PET-OMat-S+D3(BJ) (machine-learned potential) run on TiSi2C3 in Imm2 finished: Voigt–Reuss–Hill shear modulus = 87.43 GPa, Hill Young's modulus E_H = 228.2 GPa, ν_H = 0.305, longitudinal wave speed c_L in a polycrystal = 9.487 km s⁻¹, transverse sound velocity v_t of the polycrystalline aggregate = 5.025 km s⁻¹, elastic-constant Debye temperature T_D = 747.5 K